First-principles data

a film of Sm$_{2}$O$_{2}$Te(103) (I4/mmm) on BaSnO$_{3}$(110) (Pm$\bar{3}$m) was studied in r2SCAN+rVV10, where its ideal work of separation (W$_{sep}$) equals 1.64 J/m^2, its minimum atom–atom distance between film and substrate equals 2.16 Å and its interfacial dipole shift equals -0.648 eV.